Simulation summary

Sr2GeO4 (Fddd), +0.8% uniaxial strain along [100] by PET-OMAD-S+D3(BJ) (machine-learned potential) => energy relative to the unstrained cell 0.370 meV/atom, uniaxial stress, positive in tension 0.957 GPa
W4Se5S3 (Cm), +1.5% strain applied along the [010] axis by rev-vdW-DF2 => energy relative to the unstrained cell 2.533 meV/atom, uniaxial stress, positive in tension 2.789 GPa
Rb2K2AgAuP2 (Pm), biaxially strained by -1.5% in the (010) plane by PBEsol => energy relative to the unstrained cell 2.067 meV/atom, mean in-plane stress, positive in tension -0.761 GPa
CaWO4 (I41/a), +3% biaxial strain in the (100) plane by PET-OMat-S (machine-learned potential) (remark: doubtful: this method may have relaxed the cell to another structure than the given one) => energy relative to the unstrained cell -2.713 meV/atom, mean in-plane stress, positive in tension 1.247 GPa
zinc-blende HgS, -2.4% strain applied along the [111] axis by WC => energy relative to the unstrained cell 2.902 meV/atom, uniaxial stress, positive in tension -1.437 GPa
FeSeO (P2_1/c), biaxially strained by -2.4% in the (100) plane by PBEsol => energy relative to the unstrained cell 18.35 meV/atom, mean in-plane stress, positive in tension -10.86 GPa
antiperovskite Ca3SnO, biaxially strained by +1.5% in the (110) plane by PBEsol+D3(BJ) => energy relative to the unstrained cell 4.204 meV/atom, mean in-plane stress, positive in tension 2.209 GPa
Cu4BeZnGe2Se6Te2 (Pm), biaxially strained by -0.8% in the (001) plane by PET-OMat-S (machine-learned potential) => energy relative to the unstrained cell 1.120 meV/atom, mean in-plane stress, positive in tension -0.968 GPa
SnGeSe2 (C2/m), +1% uniaxial strain along [0001] by TM => energy relative to the unstrained cell 0.415 meV/atom, uniaxial stress, positive in tension 0.549 GPa
MgSiO3 post-perovskite, -1.2% strain applied along the [100] axis by r2SCAN => energy relative to the unstrained cell 2.476 meV/atom, uniaxial stress, positive in tension -7.709 GPa
Tl3AsS3 (R3m), +0.8% biaxial strain in the (0001) plane by LAK => energy relative to the unstrained cell 0.228 meV/atom, mean in-plane stress, positive in tension 0.199 GPa
2H-CuAlO2 (P6_3/mmc), biaxially strained by +0.5% in the (10-10) plane by rigid-ion Morse (force field) => energy relative to the unstrained cell 0.813 meV/atom, mean in-plane stress, positive in tension 2.621 GPa
corundum-type V2O3, +1% strain applied along the [11-20] axis by SevenNet-0 (machine-learned potential) => energy relative to the unstrained cell 0.280 meV/atom, uniaxial stress, positive in tension 0.857 GPa
NbC (P-6m2), uniaxial strain ∥ [0001]: +1.6%, transverse dimensions constant by SevenNet-0 (machine-learned potential) => energy relative to the unstrained cell 5.510 meV/atom, uniaxial stress, positive in tension 9.137 GPa
TaPd (P4/nmm), biaxially strained by +3% in the (001) plane by EAM (force field) => energy relative to the unstrained cell 9.736 meV/atom, mean in-plane stress, positive in tension 3.294 GPa
Ruddlesden–Popper Sr3Ti2O7 (I4/mmm), biaxially strained by +0.75% in the (100) plane by PBEsol => energy relative to the unstrained cell 1.256 meV/atom, mean in-plane stress, positive in tension 2.322 GPa
RhLi7 (Fm-3m), +3.38% shear strain between [001] and [110] by PET-MAD-S 1.6 (machine-learned potential) => energy relative to the unstrained cell 0.869 meV/atom, shear stress 0.615 GPa
C18H4Cl4As4S4 (P-1), +3% strain applied along the [001] axis by rVV10 => energy relative to the unstrained cell 1.279 meV/atom, uniaxial stress, positive in tension 0.940 GPa
Y2Ni4AlSi3 (P-4m2), biaxially strained by +0.8% in the (001) plane by PET-OMat-S (machine-learned potential) => energy relative to the unstrained cell 0.883 meV/atom, mean in-plane stress, positive in tension 1.156 GPa
UNi4In (F-43m), +0.5% strain applied along the [110] axis by SevenNet-0 (machine-learned potential) => energy relative to the unstrained cell 0.090 meV/atom, uniaxial stress, positive in tension 0.397 GPa
MgCd4S4Te (R3m), uniaxial strain ∥ [0001]: +2.4%, transverse dimensions constant by r2SCAN => energy relative to the unstrained cell 4.138 meV/atom, uniaxial stress, positive in tension 2.061 GPa
ScAgHfS4 (Imma), uniaxial strain ∥ [010]: -3%, transverse dimensions constant by r2SCAN => energy relative to the unstrained cell 7.271 meV/atom, uniaxial stress, positive in tension -3.496 GPa
SrCaPb (Pnma), +2.4% shear strain between [010] and [001] by LDA => energy relative to the unstrained cell 1.518 meV/atom, shear stress 0.611 GPa
B20 CrSi, biaxially strained by -1.5% in the (110) plane by PET-OMat-S (machine-learned potential) => energy relative to the unstrained cell 6.528 meV/atom, mean in-plane stress, positive in tension -5.894 GPa
Cu2GaAlO4 (P-3m1), ε_biax = +1.6% in the (0001) plane, all other strains zero by PET-MAD-S 1.6 (machine-learned potential) => energy relative to the unstrained cell 5.844 meV/atom, mean in-plane stress, positive in tension 5.426 GPa
Ba2AuN (Cmcm), ε_biax = +2% in the (001) plane, all other strains zero by PBEsol => energy relative to the unstrained cell 5.949 meV/atom, mean in-plane stress, positive in tension 1.877 GPa
hexagonal Ti3Sn, biaxially strained by -1% in the (0001) plane by PET-OMAD-S (machine-learned potential) => energy relative to the unstrained cell 2.422 meV/atom, mean in-plane stress, positive in tension -2.202 GPa
HfFe2Pd9 (P4/mmm), +1% biaxial strain in the (110) plane by PET-OMat-S (machine-learned potential) => energy relative to the unstrained cell 2.791 meV/atom, mean in-plane stress, positive in tension 2.884 GPa
orthorhombic Ta3N5, +3% strain applied along the [100] axis by PET-OMAD-S (machine-learned potential) => energy relative to the unstrained cell 9.101 meV/atom, uniaxial stress, positive in tension 7.746 GPa
HfTaC2 (R-3m), biaxially strained by -2% in the (10-10) plane by r2SCAN (remark: doubtful) => energy relative to the unstrained cell 20.09 meV/atom
Pb6SSe4Te (P3m1), -2.4% biaxial strain in the (0001) plane by GFN1-xTB (tight binding) => energy relative to the unstrained cell 7.540 meV/atom, mean in-plane stress, positive in tension -1.921 GPa
Ga2AlN2P (Imm2), biaxially strained by +0.5% in the (010) plane by PET-MAD-S 1.6 (machine-learned potential) => energy relative to the unstrained cell 0.587 meV/atom, mean in-plane stress, positive in tension 1.407 GPa